With RPBE, we obtain for Ti3CrFe4S8 (P-3m1) (remark: doubtful: it includes the strain energy of another functional's geometry) an energy of mixing ΔE_mix (reference states: TiFeS2 and CrFeS2, both in space group P-3m1) of 1.868 meV/atom.